With r²SCAN, we obtain for a (1 1 0) slab of GaAs (gallium monoarsenide) (remark: on (110), next to As and Ga) a barrier to splitting gaseous H2 in r2SCAN of 0.905 eV, a transition-state energy for splitting H2 in r2SCAN of 0.90 eV and an energy of H2's fragments side by side in r2SCAN of -0.10 eV.

Calculations on a (1 1 0) slab of CdTe (cadmium(II) telluride) with r²SCAN (remark: on (110), next to Cd and Te) yield a barrier to splitting gaseous H2 in r2SCAN of 1.381 eV, a transition-state energy for splitting H2 in r2SCAN of 1.38 eV and an energy of H2's fragments side by side in r2SCAN of 1.28 eV.

With r²SCAN, we obtain for a (1 0 0) slab of Y3BBr3 [I4_132] (remark: on (100), with the saddle 0.07 eV below the gas) a barrier to splitting gaseous H2 in r2SCAN of 0 eV.

With r²SCAN, we obtain for the (102) surface of chalcopyrite MgSiAs2 [I-42d] (remark: on (102), nearest to As and Si) a barrier to splitting gaseous H2 in r2SCAN of 0.454 eV, a barrier to splitting adsorbed H2 in r2SCAN of 0.56 eV and a transition-state energy for splitting H2 in r2SCAN of 0.45 eV.

Calculations on a (10-10) slab of Zr4AlN3 [P6_3/mmc] with r²SCAN (remark: on (10−10), with the saddle 0.13 eV below the gas) yield a barrier to splitting gaseous H2 in r2SCAN of 0 eV.

With r²SCAN, we obtain for a (0 0 1) slab of Mn4N3 [P4/mmm] (remark: on the second side of (001), next to Mn and N) a barrier to splitting gaseous H2 in r2SCAN of 0.873 eV, a transition-state energy for splitting H2 in r2SCAN of 0.87 eV and an energy of H2's fragments side by side in r2SCAN of 0.72 eV.

With r²SCAN, we obtain for a (0 0 1) slab of Re2NdSi2B [P4/mmm] (remark: on (001), with the saddle 0.04 eV below the gas) a barrier to splitting gaseous H2 in r2SCAN of 0 eV.

Calculations on a (0 0 1) slab of ScSbS3 [Pnma] with r²SCAN (remark: on (001), next to S and Sb) yield a barrier to splitting gaseous H2 in r2SCAN of 1.906 eV, a transition-state energy for splitting H2 in r2SCAN of 1.91 eV and an energy of H2's fragments side by side in r2SCAN of 1.26 eV.